Computed values

PBEsol predicts that Ir self-diffusion along the coincidence interface of Ir(111) with Ti-terminated TiN(111) (matched at 16:13 surface cells, rotated by 13.9°, TiN strained by 0.8% and 0.8%) (remark: the same calculation in r2SCAN missed its lab check; an idealized interface) has a diffusion barrier of the Ir self-interstitial along [$\bar{1}$01] of 3.00 eV and a diffusion barrier of the Ir self-interstitial along [1$\bar{2}$1] of 3.00 eV.